triclinic Ba₈SrPt₄ in #2, Baᵢ⁰ center, 26-atom cell
functional: HSE06
density of states within about 0.4 eV of the Fermi level: 0.607 states/eV per atom

hexagonal Ta₃Nb₂N₅ in #187, Nᵢ⁰ center, 40-atom cell, from the pure elements
functional: r²SCAN
defect formation energy: 4.5 eV

tetragonal aluminum antimonide (AlSb) in #136, (110) surface, 13.3 Å film
functional: HSE06
surface energy: 0.7 J/m2

rhombohedral Rb₃NbSe₃Te in #160, Rbᵢ⁰ center, 32-atom cell, from the pure elements
functional: PET-OMat-S (machine-learned potential)
defect formation energy: -0.1 eV

(001)-oriented tetragonal Ti₂Au surface in #139, 5.6 Å film
functional: EAM (force field)
surface energy: 1.4 J/m2

cubic Sc₂Rh₆B in #225
functional: r²SCAN+SOC
calculated band gap: 0.0 eV

rhombohedral Sc₄S in #166
functional: PET-MAD-S 1.6 (machine-learned potential)
bulk modulus: 63 GPa

tetragonal Ir₄Ga₃Al in #123, Ir_{Al}⁰ center, 32-atom cell
functional: PBEsol
density of states within about 0.4 eV of the Fermi level: 0.430 states/eV per atom